## amorphous InGaZnO<sub>4</sub> generated with a cooling rate of 3 K/ps, In atom (neighbours O at 2.17, 2.17, 2.19, 2.24, 2.28 and 2.31 Å; nearest metal Ga at 3.14 Å; 3.12 Å from the defect) at interstitial H (charge +1; as a hydroxyl; nearest metals Ga at 2.3 Å, In at 2.5 Å, In at 2.8 Å, In at 3.1 Å and Zn at 3.2 Å)
r²SCAN ΔSCF results
remark: not checked against measurements; a learned potential made the glass; without the cell's charged background, about 0.2 eV higher per unit of positive charge
core-level In 3d binding-energy shift (relative to its element's mean in the defect-free film): 0.27 eV